Calculated properties

Cu2InAlS4 in I-42m, N on S's site / r2SCAN with HSE06 band edges (remark: further charges may be stable) / number of singly occupied orbitals in the 0 charge state: 1 / number of singly occupied orbitals in the -1 charge state: 0.00
Cs3AsSe4 in Pnma, #62, (001)-oriented surface, top layer Se, then 2 Cs, from the bulk band edges / r2SCAN+rVV10 / electron affinity: 2.48 eV
ordered Ga0.25Al1.75O3 in R-3, #148, neutral oxygen vacancy (V_O), site 18f at 0.01 0.83 0.08, O-rich / r2SCAN meta-GGA / defect formation enthalpy ΔH_f: 6.11 eV
SmEr3S6 in P21/m, (100) surface, ending in S over Er, from the bulk band edges / r2SCAN meta-GGA (remark: 4f levels left out) / ionization energy: 5.33 eV